Computed values

According to hybrid DFT (HSE06), Y3Cu8Ga [Cm] has an electronic DOS in a window of about ±0.4 eV centered on the Fermi energy of 0.421 states/eV per atom.